DFT results

elementary step C2H5* + * → CH3CH* + H* on NiAl(100) with Al termination by rev-vdW-DF2 (remark: not checked against measurements) → reaction energy at infinite separation of the adsorbed species -0.15 eV
dissociation of adsorbed OH into H and O on the mixed Al/Rh-terminated (110) surface of RhAl at a precoverage of 8.9 O per nm², surface cell area 1.01 nm² by rev-vdW-DF2 (remark: not checked against measurements; the surface itself rearranges; the layer rearranges into a higher form than its reference, and a lower one may exist; may include a further rebuilding of the surface) → reaction energy at infinite separation of the adsorbed species 0.53 eV
borophosphosilicate glass with three B and two P to 14 Si (modelled as Si28B6P4O75), reaction B-O + H2S → B-SH + H-O of one molecule with one B-O bond, at one 1.38 Å bond picked as typical, with the attacked B bonded to 3 O, and the leaving O to 1 B and 1 P at an angle of 142° to the bond by PBE0-D3(BJ) on r²SCAN+rVV10 geometries (remark: the same calculation in r2SCAN+rVV10 missed its lab check on reaction energies; the glass is a bond-switching model) → energy change on reaction, starting from the free gas and the gas-free glass (negative when favoured) 0.86 eV
the reaction CuI* → Cu* + I* on Al/Cu-terminated η2-CuAl(001) (axes b < c < a) by rev-vdW-DF2 (remark: this method puts whole depositions too far uphill) → reaction energy at infinite separation of the adsorbed species 0.29 eV
amorphous SrTiO3, reaction Sr-O + HCl → Sr-Cl + H-O of one molecule with one Sr-O bond, at one 2.59 Å bond picked as typical, with the attacked Sr bonded to 7 O, and the leaving O to 1 Ti and 3 Sr at angles of 89°, 97° and 110° to the bond by r²SCAN+rVV10 (remark: this method missed its lab check on reaction energies; a learned potential made the glass; other bonds change too; the search is unsure in glasses with a metal; the molecule falls apart with no barrier; includes a lasting rearrangement of the glass) → energy change on reaction, starting from the free gas and the gas-free glass (negative when favoured) -0.38 eV
dmap* + HCOOH* → Hdmap* + HCOO* on Ni(111), Hdmap: 1-dimethylamino-2-propanol, dmap: 1-dimethylamino-2-propoxide by rev-vdW-DF2 (remark: not checked against measurements) → reaction energy at infinite separation of the adsorbed species 0.13 eV
CH3OH* decomposition to CH3O* + H* over Rh(111) in the presence of coadsorbed ethylcyclopentadienyl (EtCp) at 1.9 nm⁻², surface cell area 1.57 nm² by rev-vdW-DF2 (remark: not checked against measurements) → reaction energy at infinite separation of the adsorbed species -0.05 eV
the reaction Co(PF3)4* → Co(PF3)3* + PF3* on Co/Si-terminated CoSi2(110) by rev-vdW-DF2 (remark: this method puts whole depositions too far uphill) → reaction energy at infinite separation of the adsorbed species -2.90 eV
the reaction CH3CCHC* → CH2CCHC* + H* on Al-terminated Ni2Al3(10-11) by RPBE//rev-vdW-DF2 (remark: not checked against measurements) → reaction energy at infinite separation of the adsorbed species 0.36 eV
amorphous CaMgSi2O6, reaction Si-O + HF → Si-F + H-O of one molecule with one Si-O bond, lowest found in a search over such bonds by r²SCAN on r²SCAN+rVV10 geometries (remark: the same calculation in r2SCAN+rVV10 missed its lab check on reaction energies; a learned potential made the glass; the search is unsure in glasses with a metal) → energy change on reaction, starting from the free gas and the gas-free glass (negative when favoured) -1.26 eV
the reaction N2H4* → 2 NH2* on Ru(10-15) precovered with 1.2 dmbd per nm², 1.69 nm² cell, dmbd: 2,3-dimethylbutadiene by RPBE//rev-vdW-DF2 (remark: not checked against measurements) → reaction energy at infinite separation of the adsorbed species -2.62 eV
elementary step Si2H6* → SiH3SiH2* + H* on CoSi(100) (Co/Si termination, PF3 precoverage 4.3 nm⁻²), surface cell area 1.17 nm² by optB88-vdW//rev-vdW-DF2 (remark: not checked against measurements) → reaction energy at infinite separation of the adsorbed species 0.20 eV